DFT results

Q: What does r²SCAN+rVV10 give for ordered Sn₀.₅Ge₀.₅S₀.₂₅Se₀.₇₅ [Pm] (+2% isotropic strain within the (001) plane)?
A: The softest optical mode frequency at q = 0 (negative if unstable) is 37.84 cm^-1.

Q: What does DFT (LDA) give for Li₂CdI₄ [P4̄2m] (+2.4% isotropic strain within the (001) plane)?
A: The softest optical mode frequency at q = 0 (negative if unstable) is 38.36 cm^-1, the mean high-frequency relative permittivity is 4.103, the directionally averaged long-wavelength refractive index is 2.026 and the optical anisotropy Δn (ne − no) is -0.020.

Q: What does DFT-PBEsol give for CdZn2S3 [P3m1] (+0.8% biaxial strain in the (11-20) plane)?
A: The softest optical mode frequency at q = 0 (negative if unstable) is 47.37 cm^-1, the lattice thermal conductivity at 300 K, averaged over x, y and z is 10.32 W/m·K, the phonon thermal conductivity perpendicular to the c-axis at 300 K is 10.77 W/m·K, the lattice thermal conductivity parallel to c (300 K) is 9.414 W/m·K and the average lattice thermal conductivity of the isotopically pure crystal at 300 K is 10.87 W/m·K.

Task: estimate the DFT-PBEsol result for ordered Cs₀.₅K₀.₅HI₂ [I422] (at a pressure of 0.5 GPa).
Answer: softest optical mode frequency at q = 0 (negative if unstable) 17.17 cm^-1

Q: What does hybrid DFT (HSE06) give for NbPdAl [P6₃/mmc]?
A: The softest optical mode frequency at q = 0 (negative if unstable) is -35.21 cm^-1.

Task: estimate the DFT (LDA) result for Ni₂Se [Cmcm].
Answer: softest optical mode frequency at q = 0 (negative if unstable) 99.12 cm^-1

Q: What does DFT (r2SCAN) give for ordered Mg₀.₅Cd₀.₂₅Zn₀.₂₅Se [P4̄m2]?
A: The softest optical mode frequency at q = 0 (negative if unstable) is 43.68 cm^-1, the mean high-frequency relative permittivity is 5.210, the directionally averaged long-wavelength refractive index is 2.283 and the optical anisotropy Δn (ne − no) is -0.019.

Task: estimate the HISS result for Na3La3S3Te2Se [Cm].
Answer: softest optical mode frequency at q = 0 (negative if unstable) 58.39 cm^-1

Task: estimate the hybrid DFT (HSE06) result for MgLaCu [P4/nmm].
Answer: softest optical mode frequency at q = 0 (negative if unstable) 67.29 cm^-1

Task: estimate the MACE-MPA-0 (machine-learned potential) result for TaPd2 [Cmcm] (+1.6% biaxial strain in the (001) plane, other dimensions held) (remark: doubtful).
Answer: softest optical mode frequency at q = 0 (negative if unstable) 117.3 cm^-1

Q: What does PET-OMat-S (machine-learned potential) give for SrAuZn₂Ge [I4mm]?
A: The softest optical mode frequency at q = 0 (negative if unstable) is 64.04 cm^-1.

Q: What does MACE-MPA-0 (machine-learned potential) give for Sc₂CuAl₃ [P6̄m2]?
A: The softest optical mode frequency at q = 0 (negative if unstable) is -51.67 cm^-1.

Task: estimate the PET-OMAD-S (machine-learned potential) result for ordered In₀.₅Al₀.₅Ge [P4/mmm] (remark: doubtful: it relaxed to a cell whose proportions differ from the given one's by over 8%).
Answer: softest optical mode frequency at q = 0 (negative if unstable) 33.57 cm^-1

Task: estimate the SevenNet-0 (machine-learned potential) result for CuGePSe [R3m] (keeping the CuGePS lattice).
Answer: softest optical mode frequency at q = 0 (negative if unstable) 37.96 cm^-1

Task: estimate the DFT (r2SCAN) result for Cd3WN4 [I-42m].
Answer: softest optical mode frequency at q = 0 (negative if unstable) 89.64 cm^-1

Experimentally, Ge2N2O (phase not stated) has a refractive index of 1.8 (film, GeO2 layer nitrided by long ammonia anneal).
Task: estimate the DFT (r2SCAN) result for Ge₂N₂O [Cmc2₁] (+0.8% isotropic strain within the (001) plane).
Answer: softest optical mode frequency at q = 0 (negative if unstable) 144.4 cm^-1, mean high-frequency relative permittivity 3.829 and directionally averaged long-wavelength refractive index 1.957